Calculated properties

A Ti vacancy defect in titanium disilicide (TiSi2) (space group Fddd, orthorhombic) (with a the shortest axis and c the longest) was studied in r2SCAN + dilute-defect thermodynamics (remark: this method missed its lab check on diffusion in compounds), where its effective (Arrhenius) formation energy at 300 °C (stoichiometric crystal) equals 2.61 eV, its effective (Arrhenius) formation energy at 300 °C (0.2 at.% excess Si) equals 0.47 eV and its effective (Arrhenius) formation energy at 300 °C (0.2 at.% excess Ti) equals 4.17 eV.
hydrogen interstitial in a-In2O3 was studied in HISS (remark: a learned potential made the glass; not checked against measurements), where its standard deviation over sites of the transition level (+1/-1, counting only the hydride at -1) equals 0.20 eV.